{"formula": "rhombohedral KBa3S3Cl", "sg": "R3m, #160", "xc": "vdW-DF-cx", "average volume per atom [Å³/atom]": 32.5}
{"formula": "tetragonal ordered Mg0.5Cd0.5Pd", "sg": "P4/mmm, #123", "xc": "DFT-r2SCAN", "average volume per atom [Å³/atom]": 16.3}
{"formula": "orthorhombic Tc-Ir compound TcIr2", "sg": "Cmcm, #63", "xc": "DFT-r2SCAN", "average volume per atom [Å³/atom]": 14.1}
{"formula": "trigonal cesium strontium cadmium bromide Cs2SrCdBr6", "sg": "P-3m1, #164", "xc": "DFT-r2SCAN", "average volume per atom [Å³/atom]": 39.2}
{"formula": "Y(CO3)(OH)", "sg": "P212121", "xc": "DFT-r2SCAN", "average volume per atom [Å³/atom]": 10.2}
{"formula": "monoclinic RbNaSiO3", "sg": "Cc, #9", "xc": "DFT-r2SCAN", "average volume per atom [Å³/atom]": 15.1}
{"formula": "tetragonal potassium barium copper telluride K5Ba5Cu12Te20", "sg": "P4mm, #99", "xc": "DFT-r2SCAN", "average volume per atom [Å³/atom]": 28.8}
{"formula": "TaO2Br", "sg": "Cmcm", "xc": "r2SCAN+D4", "average volume per atom [Å³/atom]": 17.4}